Formula & Symmetry & Case & Method & Result & experiment \\
\hline
Mg2SnSiN4 & Ama2 & - & DFT-r2SCAN & mean electron effective mass 0.23 m_e & - \\
InN$_6$Sc$_4$Y & P3m1 & - & optB88-vdW & mean electron effective mass 0.35 m_e & - \\
cadmium(II) sulfide & P4$_2$/mnm & - & PET-OMat-S (machine-learned potential) & bulk modulus 49 GPa & CdS (greenockite, P63mc): bulk modulus 60.7 GPa (single crystal, 298 K, adiabatic, constant electric field) \\
ordered Hg$_{0.5}$Zn$_{0.5}$Se & R3m & - & Stillinger-Weber (force field) & volume 25.3 Å³/atom & - \\
Ge$_2$O$_6$SnZn & R3 & 29% unlike-species pairs, R3 ordering & DFT-PBEsol & energy relative to the R3 order with 100% unlike pairs -23.68 meV/atom & - \\
ordered Mg$_2$Zn$_{0.5}$Hg$_{0.5}$As$_2$ & P3m1 & uniaxial strain ∥ [0001]: -4.5% & DFT (LDA) & median energy of the optical transitions 2.927 eV; energy relative to the unstrained cell 12.14 meV/atom; uniaxial stress, positive in tension -4.233 GPa & - \\
Cs2LiLaI6 & Fm-3m & - & DFT-r2SCAN & volume 45.7 Å³/atom & - \\
MgO$_2$Sn & Pmn2$_1$ & constrained to the CdSnO$_2$ lattice & DFT-r2SCAN & mean distance to the nearest neighbour 2.077 Å; mean distance from the Mg site to its 5 nearest neighbours 2.297 Å & - \\
Ga7N5P2 & R3m & - & PET-OMat-S (machine-learned potential) & formation energy -0.29 eV/atom & - \\
Pd4Ag2ZnCd & P4/mmm & - & r2SCAN+SOC & volume 15.8 Å³/atom & - \\
ReWS2Se2 & Pm & - & DFT (LDA) & computed band gap 0.00 eV & - \\
B$_6$Cr$_2$Sc & P6/mmm & - & DFT-HSE06 & bulk modulus 213 GPa & - \\
Ag$_2$BPd$_6$ & Fm$\bar{3}$m & - & DFT (LDA) & density of states within about 0.2 eV of the Fermi level 0.429 states/eV per atom & - \\
Zr5W3 & P4/mmm & on the lattice of Ta5W3 & MN15-L & density of states within about 0.2 eV of the Fermi level 1.337 states/eV per atom & - \\
Pb2MgSi2O7 & P-421m & - & DFT-PBEsol & hole mass (harmonic mean over directions) 2.612 m_e; shear modulus (Hill average) 35.13 GPa; Young's modulus (Hill average) 91.69 GPa; elastic constant C11 125.5 GPa; elastic constant C12 64.45 GPa & - \\
Bi$_2$S$_2$Sb & C2/m & - & DFT-PBEsol & volume 26.7 Å³/atom & - \\